Computed values

At the DFT-PBE level, AuPd2FeGe2 (Pnma, No. 62) shows a formation energy of -0.19 eV per atom.
At the PET-OMAD-S (machine-learned potential) level, La2AgInSb4 (P-4m2) (remark: doubtful: it relaxed to a cell whose proportions differ from the given one's by over 8%) shows a formation energy of -0.64 eV per atom.
At the SevenNet-l3i5 (machine-learned potential) level, PbCuOF (P4/nmm, No. 129) (remark: doubtful: it relaxed to a cell whose proportions differ from the given one's by over 8%) shows a formation energy of -1.03 eV per atom.
According to r2SCAN+rVV10+SOC, Sn4NF4Cl (Cm, No. 8) (remark: doubtful: it includes the strain energy of another functional's geometry) has a formation energy of -1.52 eV per atom.
According to DFT (r2SCAN), ZrMoPBr (Pmm2, No. 25) (remark: doubtful: it includes the strain energy of another functional's geometry) has a formation energy of -0.66 eV per atom.
According to WC, ordered RuGe0.5Si0.5 (Pmn21, No. 31) (remark: doubtful: it includes the strain energy of another functional's geometry) has a formation energy of -0.40 eV per atom.
According to MACE-MPA-0 (machine-learned potential), ordered WTiSe0.5S0.5Te3 (Pm, No. 6) (remark: doubtful: it includes the strain energy of another functional's geometry) has a formation energy of -0.47 eV per atom.
At the DFT-PBE level, BaSnTi2O6 (Amm2, No. 38) (remark: doubtful: it includes the strain energy of another functional's geometry) shows a formation energy of -2.64 eV per atom.
At the DFT-PBEsol level, Al4GeO8 (C2/m, No. 12) shows a formation energy of -2.82 eV per atom.
At the PBE+D3(BJ) level, LiIn (R-3m, No. 166) (remark: doubtful: it includes the strain energy of another functional's geometry) shows a formation energy of -0.20 eV per atom.
According to SevenNet-0 (machine-learned potential), AuCuSn2 (P-3m1, No. 164) has a formation energy of -0.12 eV per atom.
According to MACE-MPA-0 (machine-learned potential), Fe7CoMnNi5 (P4mm, No. 99) has a formation energy of -0.02 eV per atom.
According to DFT (LDA), InAl2BAs4 (R3m, No. 160) has a formation energy of -0.08 eV per atom.
At the PET-MAD-S 1.6 (machine-learned potential) level, CuGa2SiN4 (P-6m2, No. 187) shows a formation energy of -0.27 eV per atom.
At the DFT-PBE level, TmFe4C4 (P42/nmc, No. 137) shows a formation energy of 0.11 eV per atom.
According to PET-MAD-S 1.6 (machine-learned potential), ordered In0.8Al0.2P0.4As0.6 (C2, No. 5) has a formation energy of -0.43 eV per atom.